Task: estimate the DFT (r2SCAN) result for a Ga atom (neighbours O at 1.83, 1.86, 1.86 and 1.87 Å; nearest metal Zn at 2.81 Å; 2.53 Å from the defect) at interstitial H (charge 0; as H on metal; nearest metals Zn at 2.0 Å, Ga at 2.3 Å, Ga at 2.5 Å, Zn at 2.6 Å and Zn at 2.7 Å) in amorphous InGaZnO4 (remark: a learned potential made the glass; the structure isn't a minimum in HSE06; this method's Ga and In couplings were 30 to 70% too small in two measured radicals; the isotropic part lacks core polarization; this form is never the stable one in HSE06).
Answer: Fermi contact term of the ⁶⁹Ga nucleus -29.3 MHz, ⁶⁹Ga principal hyperfine coupling (smallest in magnitude) -28.2 MHz, intermediate-magnitude ⁶⁹Ga A-tensor principal component -29.5 MHz and ⁶⁹Ga HFC tensor principal value of greatest magnitude -30.3 MHz

Q: What does DFT (r2SCAN) give for a Ga atom (neighbours O at 1.83, 1.90, 1.95 and 2.32 Å; nearest metal Zn at 2.48 Å; 1.93 Å from the defect) with the most spin in its sphere at an O vacancy (charge +1; the missing O was bonded to 1 In, 1 Ga and 2 Zn; nearest metals Ga at 1.9 Å, Zn at 2.2 Å, Zn at 2.2 Å, In at 2.4 Å and In at 3.5 Å) in amorphous In-Ga-Zn oxide (In:Ga:Zn = 3:2:1) (remark: not checked against measurements; a learned potential made the glass; it may ionize in a larger cell; this method's Ga and In couplings were 30 to 70% too small in two measured radicals; the isotropic part lacks core polarization; this form is never the stable one in HSE06)?
A: The Fermi contact term of the ⁶⁹Ga nucleus is 1192 MHz, the ⁶⁹Ga principal hyperfine coupling (smallest in magnitude) is 1134 MHz, the intermediate-magnitude ⁶⁹Ga A-tensor principal component is 1140 MHz and the ⁶⁹Ga HFC tensor principal value of greatest magnitude is 1303 MHz.

Task: estimate the LAK on r²SCAN geometries result for a Ga atom (neighbours O at 1.85, 1.85, 1.86, 1.89 and 2.29 Å; nearest metal Ga at 3.00 Å; 3.01 Å from the defect) at interstitial H (charge 0; as H on metal; nearest metals Ga at 2.0 Å, Ga at 2.4 Å, Ga at 2.9 Å, Ga at 3.0 Å and Ga at 3.0 Å) in a-GaZnO (Ga:Zn = 5:1) (remark: a learned potential made the glass; the isotropic part lacks core polarization; this form is never the stable one in HSE06).
Answer: Fermi contact term of the ⁶⁹Ga nucleus -23.5 MHz, ⁶⁹Ga principal hyperfine coupling (smallest in magnitude) -22.2 MHz, intermediate-magnitude ⁶⁹Ga A-tensor principal component -23.9 MHz and ⁶⁹Ga HFC tensor principal value of greatest magnitude -24.5 MHz

Task: estimate the DFT (r2SCAN) result for a Ga atom (neighbours O at 1.87, 1.87, 1.89 and 1.92 Å; nearest metal Ga at 2.90 Å; 3.04 Å from the defect) at an O vacancy holding one H (charge 0; as H on metal; the missing O was bonded to 3 Ga; nearest metals Ga at 1.9 Å, Ga at 2.0 Å, Ga at 3.0 Å, Ga at 3.0 Å and Ga at 3.0 Å) in non-crystalline Ga$_{2}$O$_{3}$ (remark: not checked against measurements; a learned potential made the glass; this method's Ga and In couplings were 30 to 70% too small in two measured radicals; the isotropic part lacks core polarization; this form is never the stable one in HSE06).
Answer: Fermi contact term of the ⁶⁹Ga nucleus 51.1 MHz, ⁶⁹Ga principal hyperfine coupling (smallest in magnitude) 49.1 MHz, intermediate-magnitude ⁶⁹Ga A-tensor principal component 50.0 MHz and ⁶⁹Ga HFC tensor principal value of greatest magnitude 54.2 MHz

Q: What does LAK on r²SCAN geometries give for a Ga atom (neighbours O at 1.82, 1.86, 1.89 and 2.00 Å; nearest metal Ga at 2.84 Å; 1.82 Å from the defect) at an O vacancy (charge +1; the missing O was bonded to 2 Ga and 1 Zn; nearest metals Ga at 1.7 Å, Ga at 1.8 Å, Zn at 2.0 Å, Ga at 2.7 Å and Zn at 3.4 Å) in amorphous In-Ga-Zn oxide (In:Ga:Zn = 1:3:2) (remark: not checked against measurements; a learned potential made the glass; the isotropic part lacks core polarization; this form is never the stable one in HSE06)?
A: The Fermi contact term of the ⁶⁹Ga nucleus is 45.1 MHz, the ⁶⁹Ga principal hyperfine coupling (smallest in magnitude) is 32.8 MHz, the intermediate-magnitude ⁶⁹Ga A-tensor principal component is 35.5 MHz and the ⁶⁹Ga HFC tensor principal value of greatest magnitude is 67.0 MHz.

Q: What does HSE06 on r²SCAN geometries give for a Ga atom (neighbours O at 1.86, 1.87, 1.87 and 1.89 Å; H at 1.95 Å; nearest metal Ga at 2.72 Å; 1.95 Å from the defect) at an O vacancy holding two H (charge +1; as two H on metals; the missing O was bonded to 2 Ga and 2 Zn; nearest metals Ga at 2.2 Å, Zn at 2.4 Å, Ga at 2.4 Å, Zn at 2.6 Å and Ga at 3.6 Å) in a-GaZnO (Ga:Zn = 2:1) (remark: a learned potential made the glass; this method's Ga and In couplings were 30 to 70% too small in two measured radicals; the isotropic part lacks core polarization; this form is never the stable one in HSE06)?
A: The Fermi contact term of the ⁶⁹Ga nucleus is -188 MHz, the ⁶⁹Ga principal hyperfine coupling (smallest in magnitude) is -174 MHz, the intermediate-magnitude ⁶⁹Ga A-tensor principal component is -191 MHz and the ⁶⁹Ga HFC tensor principal value of greatest magnitude is -197 MHz.

Task: estimate the LAK on r²SCAN geometries result for a Ga atom (neighbours O at 1.83, 1.83, 1.88 and 1.98 Å; nearest metal Ga at 2.81 Å; 2.06 Å from the defect) at an O vacancy (charge +1; the missing O was bonded to 1 In and 2 Ga; nearest metals Ga at 2.1 Å, In at 2.1 Å, Ga at 2.6 Å, Ga at 2.9 Å and Ga at 3.4 Å) in a-InGaO (In:Ga = 1:5) (remark: not checked against measurements; a learned potential made the glass; it may ionize in a larger cell; the isotropic part lacks core polarization; this form is never the stable one in HSE06).
Answer: Fermi contact term of the ⁶⁹Ga nucleus 386 MHz, ⁶⁹Ga principal hyperfine coupling (smallest in magnitude) 373 MHz, intermediate-magnitude ⁶⁹Ga A-tensor principal component 375 MHz and ⁶⁹Ga HFC tensor principal value of greatest magnitude 411 MHz

Q: What does LAK on r²SCAN geometries give for a Ga atom (neighbours O at 1.83, 1.83 and 1.86 Å; nearest metal Ga at 2.83 Å; 4.89 Å from the defect) with the most spin in its sphere at an O vacancy holding one H (charge 0; as H on metal; the missing O was bonded to 2 Ga and 1 Zn; nearest metals Zn at 1.9 Å, Ga at 1.9 Å, Ga at 2.3 Å, Zn at 3.3 Å and Ga at 3.3 Å) in a-GaZnO (Ga:Zn = 1:1) (remark: not checked against measurements; a learned potential made the glass; the isotropic part lacks core polarization; this form is never the stable one in HSE06)?
A: The Fermi contact term of the ⁶⁹Ga nucleus is 1032 MHz, the ⁶⁹Ga principal hyperfine coupling (smallest in magnitude) is 963 MHz, the intermediate-magnitude ⁶⁹Ga A-tensor principal component is 966 MHz and the ⁶⁹Ga HFC tensor principal value of greatest magnitude is 1167 MHz.